formula & case & theory & remark & net s spin on the atom (in its PAW sphere) [electrons] & net p spin on the atom (in its PAW sphere) [electrons] & net d spin on the atom (in its PAW sphere) [electrons] \\
\hline
low-density amorphous structure of InGaZnO4 at 5.53 grams per cubic centimetre & In atom (neighbours O at 2.09, 2.10, 2.10, 2.20 and 2.24 Å; nearest metal In at 3.12 Å; 5.58 Å from the defect) at an O vacancy with one H 2.6 Å away (charge 0; as H on metal; the missing O was bonded to 1 Ga and 3 Zn; the metals nearest to the vacant site are Ga at 2.0 Å, Zn at 2.3 Å, Zn at 2.6 Å, Zn at 2.8 Å and Zn at 3.3 Å) & DFT-r2SCAN & a learned potential made the glass; the structure isn't a minimum in HSE06; it may ionize in a larger cell; this form is never the stable one in HSE06 & 0.003 & 0.001 & 0.000 \\
amorphous In-Ga-Zn oxide (In:Ga:Zn = 5:1:6) & Zn atom (neighbours O at 1.90, 1.93 and 1.94 Å; nearest metal In at 2.75 Å; 1.9 Å from the defect) at an O vacancy holding one H (charge 0; as H on metal; the missing O was bonded to 2 In and 2 Zn; nearest metals Zn at 1.9 Å, In at 2.0 Å, In at 2.0 Å, Zn at 2.3 Å and Zn at 3.1 Å) & HSE06 on r²SCAN geometries & a learned potential made the glass; it may ionize in a larger cell; this form is never the stable one in HSE06 & 0.033 & 0.045 & 0.008 \\
amorphous 1:4:1 indium-gallium-zinc oxide & Ga atom (neighbours O at 1.92, 1.96, 1.98 and 2.01 Å; nearest metal Ga at 2.91 Å; 2.07 Å from the defect) with the most spin in its sphere at an O vacancy holding one H (charge 0; as H on metal; the missing O was bonded to 2 Ga; nearest metals Ga at 1.7 Å, Ga at 2.1 Å, Ga at 2.7 Å, Zn at 2.8 Å and Zn at 3.1 Å) & HSE06 on r²SCAN geometries & a learned potential made the glass; it may ionize in a larger cell; this form is never the stable one in HSE06 & 0.079 & 0.076 & 0.014 \\